First-principles data

paraelectric lithium metaniobate
functional: PBEsol
direction-averaged hole mass mh (harmonic mean): 1.761 m0

triclinic C10H4O2Se4 (P-1)
functional: r2SCAN+rVV10
direction-averaged hole mass mh (harmonic mean): 2.248 m0

monoclinic CoI3 (C2/m), +1.6% uniaxial strain along [010]
functional: r2SCAN+rVV10
remark: doubtful
direction-averaged hole mass mh (harmonic mean): 1.353 m0

trigonal MgCd2Zn3S6 (P3m1), -1% biaxial strain in the (11-20) plane
functional: r²SCAN
direction-averaged hole mass mh (harmonic mean): 0.635 m0
strain energy per atom: 1.783 meV atom⁻¹
average in-plane normal stress (+ tensile, − compressive): -1.148 GPa

orthorhombic ordered Cs0.5Rb0.5LiS0.5Se0.5 (Amm2)
functional: r²SCAN
remark: doubtful
direction-averaged hole mass mh (harmonic mean): 1.372 m0

monoclinic Si2C3 (C2/m), -1% uniaxial strain along [100]
functional: GLLB-SC
direction-averaged hole mass mh (harmonic mean): 0.450 m0

Cs2Pb2AsP (R3m)
functional: r²SCAN
direction-averaged hole mass mh (harmonic mean): 0.452 m0

rhombohedral Ag2ScAlO4 (R-3m)
functional: r²SCAN
remark: doubtful
direction-averaged hole mass mh (harmonic mean): 1.179 m0

AlBN2 (P-4m2), +3% biaxial strain in the (110) plane
functional: GLLB-SC
direction-averaged hole mass mh (harmonic mean): 0.940 m0

rhombohedral Sr2TeBr2 (R-3m)
functional: SCAN+rVV10
direction-averaged hole mass mh (harmonic mean): 0.734 m0

monoclinic BaYLiTe3 (P2_1/m)
functional: LDA
direction-averaged hole mass mh (harmonic mean): 0.603 m0

Li4Ba2SrCaP4 (C2/m)
functional: r²SCAN
direction-averaged hole mass mh (harmonic mean): 0.291 m0

monoclinic MgBH5 (C2/c)
functional: r²SCAN
direction-averaged hole mass mh (harmonic mean): 1.430 m0

triclinic C32H22Br2O2 (P-1)
functional: HSE06+D3(BJ)
remark: doubtful
direction-averaged hole mass mh (harmonic mean): 1.436 m0

monoclinic K6Fe2O5 (Cm)
functional: PBEsol
remark: doubtful
direction-averaged hole mass mh (harmonic mean): 6.952 m0

β-acetonitrile (C2H3N) (Cmc21), at 2 GPa
functional: PBEsol+D3
direction-averaged hole mass mh (harmonic mean): 1.628 m0